Computed values

[HSE06] substitutional Zr on the Si site near the interface of orthorhombic Hf0.5Zr0.5O2(100) on amorphous SiO2, 5.9 Å from interface 1 in a-SiO2, coordinated by 4 O (remark: one site in one model; shallow levels aren't counted): stable charge across the gap of orthorhombic Hf0.5Zr0.5O2 = 0.00 e